formula & symmetry & theory & bulk modulus [GPa] \\
\hline
CoFe6Ni3Pt2 & P4mm, #99 & PET-OMat-S (machine-learned potential) & 177 \\